Computed values

barium cadmium hydride Ba₂CdH₆ (Fm3̄m, cubic) by r2SCAN+D3(BJ) → frequency of the lowest Γ-point optical mode (negative values denote imaginary frequencies) 96.60 1/cm, one-third of the trace of the high-frequency dielectric tensor 5.080, isotropically averaged refractive index n(λ → ∞) 2.254, birefringence (n_e − n_o) 0.000